Computed values

PBE predicts that Nb3WO8 [C2/m] (+1.5% uniaxial strain along [010]) has an energy relative to the unstrained cell of 2.550 meV/atom and a uniaxial stress, positive in tension of 3.794 GPa. SevenNet-l3i5 (machine-learned potential) gives TiVO4 [P-42_1m] (uniaxial strain ε = +3% along [110]) an energy relative to the unstrained cell of 7.806 meV/atom and a uniaxial stress, positive in tension of 7.635 GPa.